Calculated properties

- ordered Zr0.25Ti0.75Se2, 2D form: DFT-HSE06 (remark: doubtful: the step to a band edge, which was taken from another method's bands, may not hold here) calculated electronic band gap 0.00 eV
- LiH2OBr (Cmcm, no. 63), I atom occupying a Br lattice site, substituted fraction x = 1/8: DFT-r2SCAN (remark: doubtful: it includes the strain energy of another functional's geometry) substitution energy 0.75 eV
- FeCoNi4B6 (Cm, no. 8): DFT-PBEsol (remark: doubtful: it includes the strain energy of another functional's geometry) ΔH_f -0.36 eV/atom
- Ag4WO4(001) (I4/mmm, no. 139), 4.8 Å thick film: PET-OMat-S (machine-learned potential) E_surf 0.23 J m⁻²
- Hf3Sb(0001) (P63/mmc, no. 194), 10.3 Å thick film: DFT-PBE nearest-neighbor distance averaged over all atoms 3.025 Å, geometric slab thickness excluding atomic radii 8.214 Å, minimum interatomic distance 2.991 Å
- SnPb3O4 (I4mm, no. 107), 2D form, 1 ML: DFT (LDA) (remark: doubtful) EA 2.20 eV
- CoPdGeSi (P21, no. 4): DFT-PBEsol minimum interatomic distance 2.391 Å
- CrMnB8 (C2/m), (100) surface, 10.8 Å film: DFT-PBE density of states N(E) averaged over approximately E_F ± 0.2 eV 0.202 states/eV per atom
- ordered Cd0.5Hg0.5Te (Cm, no. 8): DFT-PBEsol bulk modulus B 42 GPa
- ordered GeSe0.75S0.25 (Pm, no. 6): rev-vdW-DF2 average distance between Se and its 3 nearest neighbours 2.598 Å, average distance between S and its 3 nearest neighbours 2.483 Å
- Zn6WTeN8 (Pm, no. 6): DFT-PBEsol density ρ 6.877 g/cm3, nearest-neighbor distance averaged over all atoms 1.956 Å, lattice parameter a 5.341 Å, b-axis length 6.528 Å, length of lattice vector c 5.650 Å, angle between the a and c axes of the conventional cell 90.06 degrees
- WN (P63/mmc), neutral N vacancy, 32-atom cell, N-rich: PET-OMAD-S (machine-learned potential) formation energy E_f 1.12 eV
- MnCo2(0001) (P-3m1, no. 164), 11.9 Å thick film: DFT-PBEsol (remark: doubtful) electron work function 4.96 eV
- SnGeSeTe (Pm), sheet, 2 layers: PBE0@PBE calculated E_g (direct) 1.398 eV
- ordered Ge0.375Sn0.25Si0.375 (Cm, no. 8): SevenNet-l3i5 (machine-learned potential) ΔH_f 0.08 eV/atom
- RbSn4P3O12 (F-43c, no. 219): DFT-PBE volume per atom 19.4 Å3/atom
- WMoSe3Te (P3m1), P substituting for Te (next to 3 W), 16.7% P: PBE+D3(BJ) lattice parameter a 3.324 Å, length of lattice vector c 25.74 Å, average distance from the dopant site to its 3 nearest neighbors 2.428 Å, change in average atomic volume -1.500 %
- TlInS2-II, neutral vacant S site, 28-atom cell, chemical potentials of the pure elements: DFT-PBEsol formation energy E_f 2.39 eV
- ordered Hf0.25Zr0.75O2 (I-42m, no. 121): DFT-r2SCAN calculated widest gap in the density of states around E_F 4.727 eV, calculated E_LUMO − E_HOMO 4.727 eV
- Mg2ZnSTe2 (P3m1, no. 156), neutral O in an interstitial position, 24 atoms per supercell: DFT-r2SCAN largest displacement of a host atom 1.675 Å
- Ga3AlP2As2 (Pm, no. 6), Si atom occupying a Ga lattice site (site 3 of 3), 8.33% Si-doped, at a (001) biaxial strain of +1.6% (ordered structure's axes): DFT-PBE calculated widest gap in the density of states around E_F 0.849 eV, calculated E_LUMO − E_HOMO 0.000 eV
- wurtzite CdS (P63mc, no. 186), As atom occupying a S lattice site, substituted fraction x = 1/18: PBE+D3(BJ) total spin magnetic moment of the cell 0.998 Bohr magnetons, maximum atom-resolved spin moment 0.225 Bohr magnetons
- ordered Cd0.25Hg0.75Se (P-43m, no. 215): DFT-PBE Debye temperature from elastic constants 151.2 K
- SnO2(10-10) (P3121, no. 152), 7.6 Å thick film: PW91 (remark: doubtful: it includes the strain energy of another functional's geometry) E_surf 0.78 J m⁻²